## Ti$_4$NbN$_5$ (R-3m)
GFN1-xTB (tight binding) results
G$_{Hill}$: 110.3 GPa
VRH-averaged elastic modulus E: 286.0 GPa
C11: 408.9 GPa
C12: 161.1 GPa
C13: 154.5 GPa
C33: 352.2 GPa

## Zn$_2$NCl (R3m)
PET-OMAD-S+D3(BJ) (machine-learned potential) results
G$_{Hill}$: 14.54 GPa
VRH-averaged elastic modulus E: 40.29 GPa
C11: 140.6 GPa
C12: 82.39 GPa
C13: 21.24 GPa
C33: 64.77 GPa